Computed values

We ran DD-RSH-CAM on a Li_Al center in B3 AlP (remark: a further charge may be stable) and found that its most positive thermodynamically stable charge state is 1 e and its lowest stable charge state is -2 e.
We ran DFT-HSE06 on interstitial Cr in rock-salt PbSe [Fm-3m] (remark: a lower state may be missing; a charge may not be stable; a further charge may be stable; this method missed its lab check) and found that its most positive thermodynamically stable charge state is 2 e.
When an Ar_i center in ordered AlSb0.5As0.5 [P-4m2] (chemically ordered alloy) is calculated with r2SCAN+rVV10 with HSE06 band edges (remark: the carriers may be the host's own; a charge may not be stable; a lower state may be missing; a further charge may be stable), the most positive thermodynamically stable charge state is 2 e and the lowest stable charge state is 0.00 e.
We ran r2SCAN with HSE06 band edges on a Pd_B center in Al7BN8 [Cm] (chemically ordered alloy) (remark: a charge may not be stable) and found that its most positive thermodynamically stable charge state is 2 e.
We ran DFT-HSE06 on Sn on Al's site in Al8SbAs7 [F-43m] (an ordered alloy, on the 16e site with 4 As neighbours at a mean 2.48 Å) (remark: a further charge may be stable; this method missed its lab check) and found that its most positive thermodynamically stable charge state is 1 e and its lowest stable charge state is 0.00 e.
We ran DFT-HSE06 on a Gd_Hf center in ordered Hf0.5Zr0.5O2 [P-1] (chemically ordered alloy) (remark: not checked against measurements) and found that its most positive thermodynamically stable charge state is 1 e and its lowest stable charge state is -1 e.
When a Sb_Cd center in cubic CdTe is calculated with DD-RSH-CAM (remark: a charge may not be stable; a lower state may be missing; a further charge may be stable), the most positive thermodynamically stable charge state is 2 e.
We ran DD-RSH-CAM on an I_Te center in 2H-MoTe2 (remark: this method missed its lab check) and found that its most positive thermodynamically stable charge state is 1 e and its lowest stable charge state is -1 e.
When a Ta_Al center in Al2MgO4 spinel is calculated with DD-RSH-CAM, the most positive thermodynamically stable charge state is 2 e and the lowest stable charge state is -1 e.
We ran DD-RSH-CAM on Pd on Zn's site in ZnTe [F-43m] and found that its most positive thermodynamically stable charge state is 1 e and its lowest stable charge state is -2 e.
We ran DFT-HSE06 on K on Ga's site in Ga7AlAs8 [F-43m] (an ordered alloy, on the 24g site with 4 As neighbours at a mean 2.46 Å) (remark: a further charge may be stable) and found that its most positive thermodynamically stable charge state is 0.00 e and its lowest stable charge state is -2 e.
We ran DD-RSH-CAM on a La_Zr center in t-ZrO2 (remark: this method missed its lab check) and found that its most positive thermodynamically stable charge state is 1 e and its lowest stable charge state is -1 e.